LaRuIn (space group No. 12) | r2SCAN | theoretical band gap: 0.00 eV
Ca2Pt6GaB (space group R-3m) | r2SCAN | volume: 17.7 Å³/atom